Simulation summary

Compound	Symmetry	Case	Theory	Remark	Defect formation enthalpy ΔHf [eV]
intermetallic ZrCu9In2	R-3m, No. 166	neutral V_In, supercell size: 36 atoms, reference: pure elements	HSE06	doubtful: it includes the strain energy of another functional's geometry	1.54
InSb5Te9	P3m1, No. 156	neutral V_Sb (site 4 of 5), supercell size: 45 atoms, reference: pure elements	r²SCAN+D3(BJ)	-	1.70
La3CrAl3Ge2	P31m	neutral Cr-on-Al antisite, 27-atom cell, from the pure elements	PBEsol	doubtful	1.57
titanium iridium germanide (Ti6IrGe2)	P-62m, No. 189	neutral O_i, supercell size: 27 atoms, reference: pure elements	PBEsol	-	-3.74